YbAgSe2 (P212121): theory against experiment

Density: calculated: r²SCAN+rVV10 7.62 g/cm³ | experiment: 7.64 g/cm³ (orthorhombic, AgErSe2 type, X-ray density)